DFT results

Formula	Space group	Case	Method	Remark	Result
reaction Ru(PhEt)(chd)* → Ru(chd)* + PhEt* on Ru(0001) precovered with 1.3 PhEt per nm²	-	1.59 nm² cell, PhEt: ethylbenzene, chd: 1,3-cyclohexadiene	rev-vdW-DF2	this method missed its lab check on clean surfaces' barriers; the clean surface's value is doubtful; the saddle is mainly another motion than the bond's breaking	ΔE_TS relative to the clean surface (gas-phase reference for both) 0.31 eV
a-SiO2 surface at a coverage of 4.1 OH/nm²	-	band of the antisymmetric Si-O stretch of OH bonded to Si (mixed with the bend of OH bonded to Si; motion of the slab's own bonds; one mode per cell) at the reacting site after the step O-H* + SiMe3Cl → O-SiMe3* + HCl, cell covering 1.5 square nanometres	r2SCAN+rVV10	not checked against measurements; one small patch, and a learned potential made the glass; the product may have lower forms	infrared band strength per cell for out-of-plane polarisation 7.9 km/mol
gaseous Mo(NtBu)2H	-	name: bis(tert-butylimido)hydridomolybdenum	B2GP-PLYP-D3(BJ)//ωB97X-D3(BJ)	not checked against measurements; a ground state's spin is unsure	EA_ad 1.01 eV
clean Ir(111) surface	-	As atom (bonded to 3 H, and to Ir of the surface) of intact adsorbed AsH3, adsorbate coverage of 0.98 per nm²	PBEsol ΔSCF on r2SCAN+rVV10 geometries	not checked against measurements; at best metastable, as a reacted form is lower	ΔBE(As 3d5/2) vs. As bonded to 3 H in gas-phase AsH3, after adding the work function Φ of the adsorbate-free surface -0.76 eV
gas-phase reaction GaH3 + NH3 → GaH2(NH2) + H2	-	-	PBE0-D3(BJ)	-	transition-state imaginary wavenumber (magnitude) 1342 cm^-1; breaking N-H bond length in the transition state 1.422 Å; breaking Ga-H bond length in the transition state 1.858 Å; d(H-H) of the forming bond in the transition state 0.984 Å; d(Ga-N) of the forming bond in the transition state 1.970 Å
an isolated pair of neutral Mn and Hf atoms	-	lowest electronic state found, relative to the separate atoms	scalar-relativistic r2SCAN	not checked against measurements; lacks spin-orbit coupling, which matters here	interaction potential at an internuclear distance of 1 Å 117.7 eV; interaction potential at an internuclear distance of 1.1 Å 68.52 eV; interaction potential at an internuclear distance of 1.2 Å 39.29 eV; interaction potential at an internuclear distance of 1.3 Å 21.77 eV; interaction potential at an internuclear distance of 1.4 Å 11.47 eV; interaction potential at an internuclear distance of 1.5 Å 5.675 eV
magnesium-containing [1-10] symmetric tilt boundary Σ11(332) in bcc molybdenum	-	1.07 solute atoms/nm²	GGA-PBEsol	the same calculation in r2SCAN missed its lab check	minimum segregation energy over all sites, relative to the most stable bulk Mo site (negative if bound) -0.26 eV
the gas-phase dissociative ionization e⁻ + ZnCl(OiPr) → Zn(OiPr)⁺ + Cl + 2 e⁻	-	-	B2GP-PLYP-D3(BJ)//ωB97X-D3(BJ)	not checked against measurements	thermochemical threshold E_th(0 K) 12.47 eV
nitrogen substituting for oxygen in amorphous indium gallium zinc oxide (In:Ga:Zn = 3:1:2)	-	O site, defect-free cell: d(O–Ga) = 1.85 Å, d(O–Zn) = 2.02, 2.05 Å, d(O–In) = 2.11 Å	HSE06 (relaxed in HSE06)	a learned potential made the glass; not checked against measurements, and a related check on crystals missed; one site in one model	reaction energy E_r for occupying the vacant O site from ½N2 (charge state going from 0 to -1, electron chemical potential at the CBM, negative if downhill) 1.01 eV; reaction energy E_r for occupying the vacant O site from ½N2 (charge state going from +2 to -1, electron chemical potential at the CBM, negative if downhill) 1.49 eV
an isolated pair of neutral K and Mo atoms	-	lowest electronic state found, head-on collision, by centre-of-mass energy	scalar-relativistic PBE0	not checked against measurements	internuclear separation at closest approach for E = 1000 eV 0.564 Å; internuclear separation at closest approach for E = 3000 eV 0.3861 Å
Al(N(CH3)2)3F* decomposition to Al(N(CH3)2)3* + F* on the Al termination of Al3Ta(110)	-	-	r2SCAN+rVV10//rev-vdW-DF2	the same calculation in rev-vdW-DF2 missed its lab check	activation energy from the adsorbed reactant 0.57 eV
am-InGaZnO4	-	O atom (neighbours Zn at 1.89 Å (which has 4 O), Zn at 1.91 Å (3 O), In at 2.07 Å (5 O); 2.46 Å from the defect) at an O vacancy (charge 0; the missing O was bonded to 1 In, 1 Ga and 1 Zn; nearest metals In at 1.4 Å, Ga at 1.6 Å, Zn at 2.3 Å, Zn at 2.8 Å and Zn at 3.0 Å), spectral broadening 1 eV, measured ZnO peak used as the energy calibration standard	LAK with a full core hole on r2SCAN geometries	not checked against measurements; a learned potential made the glass	O K-edge absorption cross section at the 1st of 3 peaks 0.85 Mb; O K-edge XAS peak cross-section (peak 2 of 3) 0.95 Mb; O K-edge absorption cross section at the 3rd of 3 peaks 0.47 Mb
one ruthenium atom on free-standing monolayer 1H-MoSe2 with a vacancy of one molybdenum and three of its selenium neighbours (cut from the upper face)	-	at the saddle point for penetration through the sheet	r2SCAN+rVV10	-	ΔE_def(sheet) 1.11 eV
gas-phase dissociative ionization e⁻ + SiH2F(NsBu2) → SiHF(NsBu2)⁺ + H + 2 e⁻	-	-	B2GP-PLYP-D3(BJ)//ωB97X-D3(BJ)	not checked against measurements	thermochemical threshold E_th(0 K) 10.01 eV
tetragonal ZrO2 (P42/nmc) with cation sites 6.25% occupied by La and O sites 1.56% vacant for compensation and 3.12% vacant uncompensated	-	zero external stress, random alloy modelled by one Zr30La2O61 SQS	HSE06 hybrid DFT	not checked against measurements	minimum pseudocubic lattice parameter 5.107 Å; second-longest pseudocubic lattice parameter 5.111 Å; longest pseudocubic lattice parameter 5.220 Å
pre-reactive complex of the abstraction Zn(CH3)2 + OH → Zn(CH2)(CH3) + H2O in the gas phase	-	calculated as a doublet	r2SCAN-D4//ωB97X-D3(BJ)	not checked against measurements	H − H(separated reactants) at 298 K -148.0 kJ mol⁻¹
amorphous In-Ga-Zn oxide (In:Ga:Zn = 2:1:1)	-	O atom (bonded to 1 In, 1 Ga and 1 Zn at 1.79 to 2.15 Å), defect-free, quenched sample 5	r2SCAN meta-GGA	such values missed their lab check; a learned potential made the glass	¹⁷O NMR quadrupolar coupling parameter C_Q 4.40 MHz; electric field gradient asymmetry parameter 0.46
one Cu atom adsorbed on 2% biaxially tensile-strained free-standing pristine monolayer h-BN	-	at its adsorption site	r2SCAN+rVV10	this method missed its lab check	out-of-plane distance from the center plane of the sheet 2.09 Å
NiSi2	Fm-3m	free-standing 3.11 nm thick (111) film, 30 atomic layers, both faces Si-terminated and cut 0.78 Å above the next Ni layer	r2SCAN meta-GGA	this method missed its lab check on elements' work functions	work function Φ 4.65 eV
gas-phase dissociative electron attachment e⁻ + As(OMe)3 → As(OMe)2 + OCH3⁻	-	-	ωB97M-V//ωB97X-D3(BJ)	not checked against measurements	thermochemical threshold E_th(0 K) 1.80 eV
fully oxygen-covered TiN(111), with the O adatoms extending the N sublattice and a third of them carrying H	-	C atom (bonded to 3 F and C; one of 2 alike) of intact adsorbed hexafluoroacetylacetone (enol), adsorbate coverage of 1.08 per nm²	r2SCAN ΔSCF on r2SCAN+rVV10 geometries	not checked against measurements; an idealized termination; a bond of the surface opens	core-level C 1s binding-energy shift (relative to C bonded to 3 F and C in gaseous Hhfac, 1.32, 1.34, 1.35 and 1.54 Å from its heavy neighbours, after adding the adsorbate-free surface's work function) -3.33 eV; initial-state part of the C 1s shift (relative to C bonded to 3 F and C in gaseous Hhfac, 1.32, 1.34, 1.35 and 1.54 Å from its heavy neighbours, after adding the adsorbate-free surface's work function) -1.71 eV; final-state (screening) part of the C 1s shift (relative to C bonded to 3 F and C in gaseous Hhfac, 1.32, 1.34, 1.35 and 1.54 Å from its heavy neighbours, after adding the adsorbate-free surface's work function) -1.62 eV
gaseous Ni(CO)2(PH3)	-	name: dicarbonyl(phosphine)nickel	PBE0-D3(BJ)//ωB97X-D3(BJ)	not checked against measurements	EA_ad 0.67 eV; VDE (anion) 0.75 eV
wurtzite aluminium nitride	No. 186	Ni_Al, total magnetic moment 3 μB for q = 0 and 2 μB for q = -1	r2SCAN meta-GGA	this method missed its lab check	(−/0) acceptor level above the valence band 2.02 eV; (−/0) acceptor level below the conduction band 2.89 eV
elemental silicon-I	-	Cd_Si, charge 0, spin 1, about C3v symmetry, nucleus: Si with 4 Si at 2.36 Å, 3.73 Å from the atom with the most spin, mean of 6 alike	HSE06 hybrid DFT	the ground state is unsure; the isotropic part lacks core polarization	isotropic hyperfine interaction with the ²⁹Si nucleus -8.37 MHz; ²⁹Si anisotropic hyperfine parameter b (with A∥ = a + 2b) -2.48 MHz
bond cleavage in adsorbed SiClF3 yielding SiF3* + Cl* on the Mo/Si termination of tetragonal MoSi2(110)	-	-	RPBE//rev-vdW-DF2	the reactant is unbound in this method, so this means little	activation energy from the adsorbed reactant 0.54 eV
cubic diamond (carbon)	-	Cl_C, charge 0, spin 3/2, about C2v symmetry, nucleus: C with 4 C at 1.52 to 1.55 Å, 2.29 Å from the atom with the most spin, mean of 4 alike	DD-PBE0 on HSE06 geometries	the ground state is unsure	¹³C Fermi contact term a 11.7 MHz; dipolar part of the ¹³C hyperfine interaction, (A∥ − A_iso)/2 0.99 MHz; integrated spin magnetization in the atom's Voronoi volume 0.028 electrons
one K atom on unsupported monolayer h-BN with one missing B atom	-	at the saddle point for penetration through the sheet	r2SCAN+rVV10	-	out-of-plane distance from the center plane of the sheet 0.09 Å; Bader partial charge of potassium 0.78 e; Hirshfeld moment on K 0.15 μ_B; N↑ − N↓ 2 μ_B; minimum K–N distance 2.18 Å; minimum K–B distance 2.59 Å
wurtzite gallium mononitride	No. 186	Vac_N, ground-state structure at each charge state q	HSE06 hybrid DFT	not checked against measurements	relaxation volume (charge state +3, electron reservoir at the VBM) 12.5 Å³; relaxation volume (charge state +3, electron reservoir at the CBM) 30.8 Å³; dE_f/dε_∥ ((001) biaxial strain, tension positive, charge state +3, E_F = E_VBM) -329 meV/%; dE^f/dε under [100] uniaxial tension, charge state +3, E_F = E_V -112 meV/%
gas-phase dissociative electron attachment e⁻ + PMe2(NHtBu) → PMe2 + NHtBu⁻	-	-	B2GP-PLYP-D3(BJ)//ωB97X-D3(BJ)	not checked against measurements	thermochemical threshold E_th(0 K) 2.47 eV
aqueous [Fe(HP2O7)(OH)(H2O)3]⁻	-	octahedral, sextet, ligand bound by 2 phosphoryl O, protonated at phosphoryl O; ligand, in any protonation state: pyrophosphate	B3LYP-D4/C-PCM with 12 explicit outer waters	-	mean Fe–O_phosphoryl distance 2.015 Å; mean Fe–O(hydroxo) distance 1.885 Å; average iron–water bond length 2.131 Å; hydrogen-bond number N_HB (donor: solute, acceptor: outer waters) 5; number of solute–outer water hydrogen bonds with the solute as acceptor 8
the aqueous cleavage of the Si-O bond of Si(OSiH3)2Cl-OSiH3 (a cluster model of SiO2) by acid hydrolysis with H3O⁺	-	3 further explicit waters, etchant at 1 mol/L, associative path	PBE0-D3(BJ)/SMD//B3LYP-D4	this method missed its lab check; probably too high, as the hydronium must stay beside the bond	ΔG of the reactant complex vs. separated reactants (25 °C) 41.0 kJ mol⁻¹; G_rel of the 1st TS (forming Si–O bond, 25 °C, zero at separated reactants) 81.8 kJ mol⁻¹; ΔG(separated reactants → intermediate adduct) at 25 °C 75.7 kJ mol⁻¹; free energy at 25 °C of the transition state TS2 for Si–O cleavage with 2-fold H transfer relative to the reactants at infinite separation 118.5 kJ mol⁻¹; product-complex free energy at 25 °C, referenced to the free reactants 54.3 kJ mol⁻¹
S vacancy with added 2 F near the interface of amorphous SiO2 on monolayer MoS2	-	1.5 Å from interface 1, on the MoS2 monolayer side	HSE06+D3(BJ)	one site in one model; the defect moves or rebonds away from this site; includes a wider rearrangement of the stack; not checked against measurements	binding energy (positive if bound) relative to 2 separate atoms of interstitial F 0.3 Å into the amorphous SiO2 (Fermi level at mid-gap of monolayer MoS2) 1.58 eV